Simulation summary

G0W0 from r2SCAN gives KLa(O2)2 (#12) a calculated G₀W₀ quasiparticle band gap of 5.95 eV.

DFT (r2SCAN) gives Zr2MoO7 (#14) a calculated electronic band gap of 2.9 eV.